Simulation summary

Substitutional Si on the Sb site (Si_Sb) in double perovskite Ba2ScSbO6 was studied in r2SCAN with HSE06 band edges (remark: further charges may be stable), where its zero phonon line (electron capture at charge 0) equals 4.00 eV, its relaxation energy (electron capture at charge 0) equals 1.23 eV, its mean phonon energy (electron capture at charge 0) equals 59 meV, its lower bound on the Huang Rhys factor (electron capture at charge 0) equals 21.0, its classical barrier to nonradiative capture (electron capture at charge 0) equals 1.57 eV and its emission peak if radiative (electron capture at charge 0) equals 2.78 eV.
The (110) face of Ti3Cu4 in I4/mmm, #139 (top layer Ti3Cu4, then Ti3Cu4) was studied in r²SCAN, where its moment within spheres of topmost atoms (Ti) equals 0.25 μB.
Within r²SCAN, the (100) face of ZnGa2O4 spinel (top layer a half layer of Zn, then 2 O, from the bulk band edges) is found to have an ionization energy of 6.83 eV.
A neutral O vacancy in Ni2GeO4 in Fd-3m (O-rich) was studied in r2SCAN+U, where its change of net moment equals 0.0 μB.
Within r²SCAN, a neutral O vacancy defect (Vac_O) in monoclinic BaSi2O5 (8f site at (0.07, 0.12, 0.18), O-rich conditions) is found to have a unrelaxed formation energy of 6.69 eV and a change of net moment of 0.0 μB.
Within r2SCAN+rVV10 with HSE06 band edges, antisite Se on the Cd sublattice (Se_Cd) in ordered CdTe0.5Se0.5 in P-4m2, #115 (remark: further charges may be stable) is found to have a transition level above valence band (+1/0) of 0.17 eV and a transition level below conduction band (+1/0) of 1.19 eV.
Within r²SCAN, a neutral Co vacancy defect (Vac_Co) in τ-Co20Al3B6 (32f site at (0.38, 0.38, 0.38), Co-rich conditions) is found to have a formation energy of 1.44 eV.
Within r2SCAN+rVV10 with HSE06 band edges, Rb vacancy in Rb2S2 in P-62m (site 3g at 0.64 0 0.5) (remark: further charges may be stable) is found to have a transition level above valence band (0/-1) of 1.42 eV and a transition level below conduction band (0/-1) of 1.26 eV.